Calculated properties

| Formula | Symmetry | Functional | Remark | Result |
|---|---|---|---|---|
| Ta5Re | P4/mmm | HSEsol | without LO-TO splitting | highest zone-center phonon 198 cm-1 |
| Ag4Au4Ge | I4/mmm | MS-B86bl | - | volume 17.1 Å³/atom |